DFT results

| Compound | Space group | Functional | θD from the mean sound velocity [K] |
|---|---|---|---|
| orthorhombic Ga5P2As2Sb | Imm2, #44 | PET-MAD-S 1.6 (machine-learned potential) | 337.6 |